## LiBa3CeMgCd4As7 (R3m), temperature: 300
Boltzmann equation in the hybrid HSE06 results
mean lattice thermal conductivity in HSE06 at 300 K: 2.48 W/(m K)
lattice thermal conductivity in its worst direction at 300 K by the Boltzmann equation in HSE06: 1.59 W/(m K)
ratio of the best direction's lattice thermal conductivity to the worst's at 300 K by the Boltzmann equation in HSE06: 1.83
mean width of the phonons, as a share of their frequency, at 300 K by the Boltzmann equation in HSE06: 2.10 %
share of the lattice thermal conductivity that is tunnelling between modes at 300 K by the Boltzmann equation in HSE06: 6.53 %

## ordoñezite (zinc antimonate), temperature: 300
Boltzmann equation in the hybrid HSE06 results
mean lattice thermal conductivity in HSE06 at 300 K: 19.9 W/(m K)
lattice thermal conductivity in its worst direction at 300 K by the Boltzmann equation in HSE06: 19.80 W/(m K)
ratio of the best direction's lattice thermal conductivity to the worst's at 300 K by the Boltzmann equation in HSE06: 1.02
mean width of the phonons, as a share of their frequency, at 300 K by the Boltzmann equation in HSE06: 1.03 %
share of the lattice thermal conductivity that is tunnelling between modes at 300 K by the Boltzmann equation in HSE06: 1.78 %